Simulation summary

[DFT (r2SCAN)] ZrO₂ (polar orthorhombic, No. 29) doped with Ga and Nb on 3.12% and 3.12% of the cation sites respectively, mechanically free, single SQS configuration Zr₃₀GaNbO₆₄, uniform polarization flip, spacer layers turn polar and polar layers turn into spacers (remark: the same calculation in r2SCAN+rVV10 missed its lab check; another path to the same state is lower; real films switch at far lower fields): intrinsic coercive field for forward switching, from the steepest slope of the energy path = 10.2 MV/cm, Ec,int from the path's maximum slope, backward direction = 10.2 MV/cm
[r2SCAN+rVV10] polar orthorhombic (Pca21) HfO2 with Zr on 25% of the cation sites, with the dopants filling adjacent cation planes in turn, normal to the polar phase's b axis, stress-free, Hf24Zr8O64 cell, uniform polarization reversal with oxygen crossing the cation planes, through Pbcm (remark: this method missed its lab check; real films switch at far lower fields): intrinsic coercive field for forward switching, from the steepest slope of the energy path = 16.5 MV/cm, Ec,int from the path's maximum slope, backward direction = 16.5 MV/cm
[r2SCAN+rVV10] Gd-doped wurtzite Al₀.₈₃Sc₀.₁₇N with Gd on 12.5% of cation sites, stress-free, one Al₃₄Sc₈Gd₆N₄₈ SQS, homogeneous ferroelectric reversal along the path through the layered-hexagonal nonpolar reference (remark: this method missed its lab check; real films switch at far lower fields): intrinsic coercive field for forward switching, from the steepest slope of the energy path = 19.3 MV/cm, Ec,int from the path's maximum slope, backward direction = 21.6 MV/cm
[r2SCAN+rVV10] polar orthorhombic (Pca21) Hf0.5Zr0.5O2 with Si on 6.25% of the cation sites, (001) film at -3% biaxial strain, one quasi-random Hf15Zr15Si2O64 cell, uniform polarization reversal with oxygen crossing the cation planes, through Pbcm (remark: this method missed its lab check; real films switch at far lower fields): intrinsic coercive field for forward switching, from the steepest slope of the energy path = 25.5 MV/cm, Ec,int from the path's maximum slope, backward direction = 19.7 MV/cm
[r2SCAN+rVV10] polar orthorhombic (Pca21) ZrO2 with Al on 6.25% of the cation sites and F on 3.12% of the anion sites, stress-free, one quasi-random Zr30Al2O62F2 cell, uniform polarization reversal with the polar and spacer layers swapping roles (remark: this method missed its lab check; real films switch at far lower fields): intrinsic coercive field for forward switching, from the steepest slope of the energy path = 7.2 MV/cm, Ec,int from the path's maximum slope, backward direction = 4.0 MV/cm
[DFT (r2SCAN)] polar orthorhombic (Pca21) Hf0.5Zr0.5O2 with Ca on 3.12% of the cation sites and compensating vacancies on 1.56% of the O sites, (001) film at -3% biaxial strain, one quasi-random Zr16Hf15CaO63 cell, uniform polarization reversal through the tetragonal structure (remark: the same calculation in r2SCAN+rVV10 missed its lab check; real films switch at far lower fields): intrinsic coercive field for forward switching, from the steepest slope of the energy path = 11.0 MV/cm, Ec,int from the path's maximum slope, backward direction = 8.6 MV/cm
[DFT (r2SCAN)] HfO₂ (polar orthorhombic Pca2₁) doped with Ca on 3.12% of the cation sublattice and charge-balanced by vacancies on 1.56% of O sites, uniform cation-plane-crossing switching path through Pbcm (oxygen crosses), (001) film, ε_biax = +1%, one quasirandom Hf₃₁CaO₆₃ cell (remark: the same calculation in r2SCAN+rVV10 missed its lab check; real films switch at far lower fields): intrinsic coercive field for forward switching, from the steepest slope of the energy path = 18.9 MV/cm, Ec,int from the path's maximum slope, backward direction = 18.9 MV/cm
[DFT (LDA)] polar orthorhombic (Pca21) ZrO₂ with La on 3.12% of the cation sites and F on 1.56% of the anion sites, mechanically free, single SQS configuration Zr₃₁LaO₆₃F, uniform polarization flip, spacer layers turn polar and polar layers turn into spacers (remark: the same calculation in r2SCAN+rVV10 missed its lab check; real films switch at far lower fields): intrinsic coercive field for forward switching, from the steepest slope of the energy path = 9.5 MV/cm, Ec,int from the path's maximum slope, backward direction = 8.4 MV/cm